DFT results

a calculation of effective masses (r2SCAN on HSE06's structure, without spin-orbit coupling) run on ordered In2Ge0.5Si0.5S2 (space group P-3m1) finished: mean m* of the heavier charge carrier (r²SCAN) = 0.54 m0
a calculation of effective masses (r2SCAN on HSE06's structure, without spin-orbit coupling) run on ZrCuTlS3 (space group Cmcm) finished: mean m* of the heavier charge carrier (r²SCAN) = 0.81 m0
a calculation of effective masses (r2SCAN on HSE06's structure, without spin-orbit coupling) run on Cd2Li5O4 (space group P2/c) finished: mean m* of the heavier charge carrier (r²SCAN) = 1.26 m0
a calculation of effective masses (r2SCAN on HSE06's structure, without spin-orbit coupling) run on Ga2GeSiS2 (space group P21/m) finished: mean m* of the heavier charge carrier (r²SCAN) = 0.35 m0